{"compound": "Co4Rh7Zn2Ga6Ge", "space_group": "P4/mmm", "method": "r2SCAN", "bulk modulus B0 [GPa]": 192}
{"compound": "Cr6Pt", "space_group": "C2/m", "method": "r2SCAN", "max. atomic moment [μ_B]": 2.96, "saturation magnetic polarisation Js [T]": 0.00, "absolute DOS spin polarization at EF [%]": 0.00}
{"compound": "ScCoGe", "space_group": "Pnma", "method": "r2SCAN", "E_form [eV per atom]": -0.69}
{"compound": "CrMoO3", "space_group": "R3c", "method": "r²SCAN+U", "shear modulus of elasticity [GPa]": 87, "elastic modulus (E) [GPa]": 231}
{"compound": "Nb2HgZn2Al2Si2", "space_group": "Cmcm", "method": "r2SCAN", "average volume per atom [Å³/atom]": 16.2}
{"compound": "Mo2CoAs3", "space_group": "R-3c", "method": "r²SCAN+rVV10", "mass per unit volume [g/cm3]": 8.41, "E_compound − E_competing phases [meV atom⁻¹]": 120, "atomisation energy per atom [eV per atom]": 4.55, "DOS at EF [per eV per atom]": 0.31}
{"compound": "Fe3Co4B3", "space_group": "P6_3mc", "method": "r2SCAN", "shear modulus of elasticity [GPa]": 111, "elastic modulus (E) [GPa]": 284}
{"compound": "AgCuZnGeTe4", "space_group": "I-4", "system": "(211) surface", "method": "r²SCAN+rVV10", "surface energy σ [J/m^2]": 0.47}